[DFT-PBEsol] Cu (space group Fm-3m), solute W on the (100) surface, unreconstructed, with the step along [011], on the vicinal (9 -1 1) surface with terraces 11.4 Å wide, one W per 7.6 Å of step, with W attached to the step as an adatom: W magnetic moment = 1.6 Bohr magnetons